Mg1 O1, vacancy-fluorine pair (VMg–FO), charge 0, spin 1/2, about C4v symmetry, nucleus: Mg with 6 O at 2.01 to 2.23 Å, 2.23 Å from the atom with the most spin | PBEsol on HSE06 geometries (remark: HSE06, which gave the structure, may spread the hole too far) | CQ(²⁵Mg): 2.53 MHz | site spin magnetisation (Voronoi-cell integration): 0.006 electrons
hexagonal BN, nitrogen-magnesium pair (NB–MgB), at the measured lattice, charge +2, spin 1/2, about C1 symmetry, nucleus: Mg with 4 N at 1.94 to 2.11 Å, part of the defect, 1.97 Å from the atom with the most spin | HSE06 | CQ(²⁵Mg): -14.4 MHz | ηQ: 0.54 | site spin magnetisation (Voronoi-cell integration): 0.000 electrons | PAW-sphere s spin population of the atom: -0.003 electrons | integrated d spin density inside the atomic PAW sphere: 0.003 electrons
alpha-quartz SiO2 in P3221, Ga on Si's site next to Mg on Si's site, charge 0, spin 1/2, about C1 symmetry, nucleus: Mg with 4 O at 1.83 to 2.27 Å, part of the defect, 2.13 Å from the atom with the most spin | DD-PBE0 on HSE06 geometries | CQ(²⁵Mg): -24.4 MHz | site spin magnetisation (Voronoi-cell integration): -0.003 electrons
cubic In2O3, zinc-magnesium pair (ZnIn–MgIn), charge -1, spin 1/2, on the In site with 6 O at a mean 2.18 Å and the In site with 6 O at a mean 2.19 Å, about C1 symmetry, nucleus: Mg with 6 O at 2.10 to 2.18 Å, part of the defect, 2.18 Å from the atom with the most spin | DD-PBE0 on HSE06 geometries (remark: this charge is never the stable one) | CQ(²⁵Mg): 5.75 MHz | site spin magnetisation (Voronoi-cell integration): -0.005 electrons
HfZrO4 in Pc, C on O's site next to Mg on Hf's site, polar orthorhombic phase, Hf and Zr in alternate (001) planes, charge +1, spin 1/2, on the O site with 2 Hf and 1 Zr at a mean 2.11 Å, about C1 symmetry, nucleus: Mg with 6 O at 1.95 to 2.31 Å and 1 C at 2.23 Å, part of the defect, 2.23 Å from the atom with the most spin | HSE06 (remark: this charge is never the stable one) | CQ(²⁵Mg): -8.65 MHz | ηQ: 0.84 | site spin magnetisation (Voronoi-cell integration): 0.020 electrons | local p-channel spin population (PAW-sphere projection): 0.002 electrons | integrated d spin density inside the atomic PAW sphere: 0.003 electrons
θ-Al2O3 in C2/m, F on O's site next to Mg on Al's site, charge +1, spin 1/2, on the O site with 3 Al at a mean 1.83 Å and the Al site with 6 O at a mean 1.93 Å, about C1 symmetry, nucleus: Mg with 5 O at 1.93 to 2.10 Å and 1 F at 2.13 Å, part of the defect, 2.1 Å from the atom with the most spin | DD-PBE0 on HSE06 geometries (remark: HSE06, which gave the structure, may spread the hole too far) | CQ(²⁵Mg): -12.4 MHz | site spin magnetisation (Voronoi-cell integration): -0.004 electrons